## alpha-Al2O3 [R-3c], Cl on O's site next to F on O's site, charge -1, spin 1/2, about C1 symmetry, nucleus: Al with 1 F at 1.80 Å, 2 O at 1.87 to 1.94 Å and 1 Cl at 2.43 Å, part of the defect and with the most spin
HSE06 results
remark: this charge is never the stable one; the isotropic part lacks core polarization
smallest-magnitude principal value of the ²⁷Al hyperfine tensor: -38.2 MHz
intermediate-magnitude principal component of A(²⁷Al): -42.2 MHz
largest-magnitude principal value of the ²⁷Al hyperfine tensor: 95.4 MHz

## wurtzite AlN [P63mc], B on Al's site next to Ca on Al's site, charge 0, spin 1/2, about Cs symmetry, nucleus: Al with 4 N at 1.82 to 1.91 Å, 1.91 Å from the atom with the most spin, mean of 2 alike
HSE06 results
remark: the isotropic part lacks core polarization
smallest-magnitude principal value of the ²⁷Al hyperfine tensor: -23.5 MHz
intermediate-magnitude principal component of A(²⁷Al): -26.9 MHz
largest-magnitude principal value of the ²⁷Al hyperfine tensor: -27.7 MHz